{"formula": "ZnTl₂", "sg": "I4/mcm", "case": "in the unit cell of ZnIn₂", "xc": "GGA-PBEsol", "mean NN distance [Å]": 2.867, "average of the 15 shortest interatomic distances from the Tl site [Å]": 3.333}
{"formula": "TaSnS₃Se", "sg": "P3m1", "xc": "HISS+SOC", "calculated bandgap energy [eV]": 0.0}
{"formula": "Cs₂Pt (caesium platinide)", "sg": "Fm-3m", "xc": "LAK", "volume per atom [Å³ per atom]": 49}
{"formula": "Au3TaTe4", "sg": "P-43m", "xc": "PET-OMat-S (machine-learned potential)", "longitudinal wave velocity of the polycrystalline aggregate [km s⁻¹]": 2.136, "transverse acoustic velocity vT in polycrystalline form [km s⁻¹]": 1.223, "Debye temperature from elastic wave velocities [K]": 126.9}
{"formula": "CsRb₂InBr₄", "sg": "P2/m", "case": "[010] axis strained uniaxially by +2.4%", "xc": "DD-r²SCANH", "calculated minimum direct energy gap [eV]": 5.501}
{"formula": "In₂AsSb", "sg": "P3m1", "xc": "HSE", "ΔEf [eV per atom]": -0.3}
{"formula": "HfZrS₃Te", "sg": "P3m1", "xc": "HSE06+D3(BJ)", "volume per atom [Å³ per atom]": 23}
{"formula": "MgHgS₂", "sg": "I4₁/amd", "xc": "AM05", "ΔEf [eV per atom]": -0.6}